[r2SCAN+SOC] HfZr3In4N8 in I4mm (remark: doubtful: it includes the strain energy of another functional's geometry): enthalpy of mixing ΔH_mix from the P4/nmm end members HfInN₂ and ZrInN₂ = -0.666 meV/atom
[r2SCAN+SOC] Zn₁₁HfMg in P-1, Zn-site Ga (next to 10 Zn), 1/22 substitution: density of states within about 0.4 eV of the Fermi energy = 0.220 states/eV per atom
[PBEsol] AlGaPSb in Cm: incompressibility = 66 GPa
[HSE06] AgFrS in Cmcm: calculated Eg (direct) = 2.841 eV
[TM] Co₄ScMgB₄ in P4/mmm, neutral Mg-site vacancy, 40 atoms per supercell, pure elements as reference (remark: doubtful: it includes the strain energy of another functional's geometry): formation energy E_f = 3.1 eV
[PBEsol] Hf2Mn3Fe in P63/mmc, (10-10) surface, 12.5 Å film: density of states within about 0.2 eV of the Fermi energy = 1.156 states/eV per atom, spin polarization near EF = 8.29 %, largest on-site spin moment = 3.051 μ_B
[r2SCAN] Y₅Si₃ in Fmmm, Si-site Al (10-fold site), 1/12 substitution: unit-cell edge length a = 10.70 angstrom, lattice parameter b = 10.70 angstrom, length of lattice vector c = 13.76 angstrom, ΔV/V (per-atom volumes) = 1.282 %
[HSE03] Ir₃Nb₂Mg in P4/mmm, (110) slab, 6.2 Å slab: calculated energy gap = 0.0 eV
[r2SCAN] Al₁₂NiRu in Amm2, neutral interstitial Ru, simulation box of 28 atoms: density of states within about 0.4 eV of the Fermi energy = 0.355 states/eV per atom
[LDA] BiAgSrBa in F-43m, (110) slab, 11.5 Å slab (remark: doubtful: it includes the strain energy of another functional's geometry): surface energy per unit area = 0.6 J m-2
[PBEsol] BiSbWO₆ in Cm: calculated energy gap = 1.4 eV
[MACE-MPA-0 (machine-learned potential)] Pd₉TaMg₂ in P4/mmm: cell volume per atom = 16 Å³/atom
[PBEsol] Sn₅PbSeS₅ in P1: E_form = -0.5 eV atom⁻¹
[BEEF-vdW] NiRhLa₂B₂N₂ in P-4m2: E_form = -1.0 eV atom⁻¹
[PET-OMat-S (machine-learned potential)] SnPd₄Y₂ in R-3m: elastic stiffness constant C44 = 27.24 GPa, Poisson's ratio (Voigt–Reuss–Hill average) = 0.374, longitudinal wave speed cL in a polycrystal = 3.854 km/s, polycrystalline transverse sound velocity = 1.726 km/s, Debye temperature from elastic wave velocities = 212.3 K
[B1WC] CdPb₄SeSTe₃ in Cm (remark: doubtful: it includes the strain energy of another functional's geometry): enthalpy of mixing ΔH_mix from the Cm end members Pb₄CdSe₂Te₃ and Pb₄CdS₂Te₃ = 1.963 meV/atom
[sX-LDA] CdCN₂ in R-3m, (11-20) slab, 15.9 Å slab: calculated energy gap = 2.9 eV
[r2SCAN+SOC] Si₄C₃Ge in Pmn2₁, neutral Ge-site vacancy, 32 atoms per supercell, pure elements as reference (remark: doubtful: it includes the strain energy of another functional's geometry): formation energy E_f = 0.4 eV
[vdW-DF2] Pt₃IrSb₈ in R-3, (0001) slab, 7.5 Å slab (remark: doubtful: it includes the strain energy of another functional's geometry): surface energy per unit area = 0.8 J m-2
[LDA] WSTe in Pmma, sheet, 2 layers: calculated Eg (direct) = 1.244 eV
[vdW-DF2] CrS₂ in Pa-3, S-site Cl, with 6.25% chlorine: density of states within about 0.4 eV of the Fermi energy = 0.303 states/eV per atom, spin polarization near EF = 10.59 %, total spin moment ms of the cell = 17.32 μ_B, largest on-site spin moment = 2.552 μ_B
[EAM (force field)] Cu₃Ni₇ in C2/m, (110) slab, 10.1 Å slab: surface energy per unit area = 1.9 J m-2
[PBEsol] Fe₃LaGe₂ in P6₃/mmc, neutral interstitial N, 36 atoms per supercell, pure elements as reference: formation energy E_f = -0.4 eV
[r2SCAN+D3(BJ)] Nb₃B₂ in P4/mbm, B-site Se, 1/12 substitution: density of states within about 0.4 eV of the Fermi energy = 0.289 states/eV per atom
[r2SCAN+D3(BJ)] AlSe in P6₃mc, atomically thin sheet, 1 monolayer: average distance from each atom to its closest neighbor = 2.443 angstrom, thickness between the outermost atoms = 4.859 angstrom, unit-cell edge length a = 3.739 angstrom
[PBEsol] pseudo-hollandite Cr₅TlS₈, neutral Cr-site vacancy (site 1 of 3), simulation box of 28 atoms (remark: not the ground state; doubtful: it relaxed to a cell whose proportions differ from the given one's by over 8%): total spin moment ms of the cell = 24 μ_B, largest on-site spin moment = 2.660 μ_B
[r2SCAN] Al₂Sr₃As₄ in C2/m: cell volume per atom = 27 Å³/atom
[HSE06] InAg₂Y₅ in I4/mcm, neutral interstitial O, simulation box of 32 atoms: density of states within about 0.4 eV of the Fermi energy = 0.875 states/eV per atom
[r2SCAN+rVV10] Pt₃VLa₂Si₄ in P-4m2, neutral interstitial Pt, 30 atoms per supercell, pure elements as reference (remark: doubtful: it includes the strain energy of another functional's geometry): formation energy E_f = 1.8 eV
[HSE06] Ga₂In₂PAs₃ in Pm, neutral P-on-In antisite (site 2 of 4), 32 atoms per supercell, pure elements as reference (remark: doubtful: it includes the strain energy of another functional's geometry): formation energy E_f = 2.7 eV
[PBEsol] Ag₆PtNi₃Y₆ in P-6: cell volume per atom = 20 Å³/atom
[HSE06] Pt₄Zr₃Si₄ in C2/m, Si-site Bi (next to 6 Pt and 3 Zr), 1/12 substitution: density of states within about 0.4 eV of the Fermi energy = 0.274 states/eV per atom